Computed values

Co4W2Si3Ge [Amm2]
functional: DFT (PBEsol)
longitudinal wave velocity of the polycrystalline aggregate: 5.717 km/s
v_t (polycrystal): 2.717 km/s
Θ_D (elastic): 393.6 K